Simulation summary

Mn3C in Cmcm; r2SCAN with spin–orbit coupling; orbital moment of C for c-axis magnetisation: -0.002 Bohr magnetons; C orbital moment for magnetization along the a axis: -0.001 Bohr magnetons
FeNiSi in Pnma; r2SCAN with spin–orbit coupling; μ_orb of Fe (spins ∥ b): 0.044 Bohr magnetons; orbital moment of Fe for c-axis magnetisation: 0.042 Bohr magnetons